PBEsol on HSE06 geometries predicts that a nearest-neighbor Si_Hf–La_Zr pair in ordered Hf₀.₅Zr₀.₅O₂ in Pc, monoclinic (polar orthorhombic phase, alternating Hf/Zr (001) layers, charge state 0, S = 1/2, approximately C1 symmetry) (remark: a lower, rearranged state exists) has a total spin-up minus spin-down population of the Hf atoms of -0.01 electrons, a total spin-up minus spin-down population of the La atoms of 0.00 electrons, a total spin-up minus spin-down population of the O atoms of 1.02 electrons, a total spin-up minus spin-down population of the Si atoms of 0.00 electrons and a total spin-up minus spin-down population of the Zr atoms of -0.01 electrons.

r2SCAN on HSE06 geometries gives Nb on Hf's site next to Sr on Hf's site in monoclinic HfO2 in P21/c (charge 0, spin 1/2, about C1 symmetry) (remark: this charge is never the stable one) a total spin-up minus spin-down population of the Hf atoms of -0.03 electrons, a total spin-up minus spin-down population of the Nb atoms of 0.00 electrons, a total spin-up minus spin-down population of the O atoms of 1.01 electrons and a total spin-up minus spin-down population of the Sr atoms of 0.02 electrons.